First-principles data

Task: estimate the r2SCAN + one-dimensional multiphonon theory with HSE06 coupling result for the Si–vacancy complex (Si_Ga–V_O) in InGaZnO4 (IGZO) [P2/m] (ordered-cation cell, O site, neighbours 1 Ga + 3 In, d_avg = 2.15 Å, M = 1 μB (q = +2), M = 0 μB (q = +1), metastable at q = +1) (remark: one charge is never the lowest (negative U); the pair isn't bound at some charges; near or past the s-wave limit, so it only shows fast capture; such values missed their lab check badly, and real capture can be far faster).
Answer: direct multiphonon electron capture cross-section at 300 K, charge state +2 1.9e-13 cm²

Task: estimate the r2SCAN + one-dimensional multiphonon theory with HSE06 coupling result for Bi incorporated on the In sublattice in bixbyite indium oxide [Ia-3] (In site, CN = 6 (O), d_avg = 2.19 Å, M = 1 μB (q = +1), 0 μB (q = 0)) (remark: the host also self-traps holes; such values missed their lab check badly, and real capture can be far faster).
Answer: direct nonradiative multiphonon hole capture cross section at T = 300 K, initial charge state 0 6.3e-18 cm²

Q: What does DD-r2SCAN + one-dimensional multiphonon theory with HSE06 coupling give for Sc incorporated on the Si sublattice in α-quartz silica (net spin moment: 2 μB for charge +1, 1 μB for charge 0, metastable defect configuration for charge +1) (remark: the same atoms are lower as another defect; from an extrapolated curve; such values missed their lab check badly, and real capture can be far faster)?
A: The direct nonradiative multiphonon hole capture cross section at T = 300 K, initial charge state 0 is 4.9e-15 cm².

Task: estimate the DD-r2SCAN + one-dimensional multiphonon theory with HSE06 coupling result for interstitial Si in beta-Si3N4 [P63/m] (net spin 1 μB at charge +1 and 0 μB at charge 0) (remark: the spin is unsure; other routes probably dominate; depends on where the coupling is taken; such values missed their lab check badly, and real capture can be far faster).
Answer: direct multiphonon electron capture cross-section at 300 K, charge state +1 7e-23 cm²

Q: What does r2SCAN + one-dimensional multiphonon theory with HSE06 coupling give for interstitial Mo in wurtzite GaN [P63mc] (net spin 0 μB at charge +4 and 1 μB at charge +3, in a metastable form at charge +3) (remark: a lower electronic state was found; the repulsion is overstated; such values missed their lab check badly, and real capture can be far faster)?
A: The direct nonradiative multiphonon hole capture cross section at T = 300 K, initial charge state +3 is 2.9e-22 cm².

Q: What does r2SCAN + one-dimensional multiphonon theory with HSE06 coupling give for an interstitial H atom in 4H-silicon carbide (N↑ − N↓ equivalent to 0 μB at q = +1 and 1 μB at q = 0) (remark: a lower electronic state was found; one charge is never the lowest (negative U); one vibration describes it poorly; such values missed their lab check badly, and real capture can be far faster)?
A: The direct nonradiative multiphonon hole capture cross section at T = 300 K, initial charge state 0 is 6.3e-17 cm².

Task: estimate the DD-r2SCAN + one-dimensional multiphonon theory with HSE06 coupling result for the C–O complex (C_i–O_i) in silicon-I (N↑ − N↓ equivalent to 1 μB at q = +1 and 0 μB at q = 0) (remark: other routes probably dominate; such values missed their lab check badly, and real capture can be far faster).
Answer: direct multiphonon electron capture cross-section at 300 K, charge state +1 1.5e-22 cm² and direct nonradiative multiphonon hole capture cross section at T = 300 K, initial charge state 0 7.2e-17 cm²

Task: estimate the HSE06 + one-dimensional multiphonon theory result for Re incorporated on the Hf sublattice in monoclinic hafnium oxide (N↑ − N↓ equivalent to 2 μB at q = +1 and 3 μB at q = 0) (remark: a lower electronic state was found; other routes probably dominate; depends on where the coupling is taken; such values missed their lab check badly, and real capture can be far faster).
Answer: direct multiphonon electron capture cross-section at 300 K, charge state +1 1.4e-16 cm², direct multiphonon electron capture cross-section at 150 K, charge state +1 8.4e-17 cm², direct multiphonon electron capture cross-section at 450 K, charge state +1 2.7e-16 cm², electron capture coefficient C_n at 300 K by direct multiphonon capture, initial charge state +1 1.3e-09 cm³/s and E_σ for electron capture near 300 K, initial charge state q = +1 0.04 eV

Q: What does r2SCAN + one-dimensional multiphonon theory with HSE06 coupling give for Fe on Al's site in α-Al2O3 [R-3c] (net spin 4 μB at charge -1 and 3 μB at charge -2) (remark: other routes probably dominate; depends on where the coupling is taken; such values missed their lab check badly, and real capture can be far faster)?
A: The direct multiphonon electron capture cross-section at 300 K, charge state -1 is 6.5e-20 cm².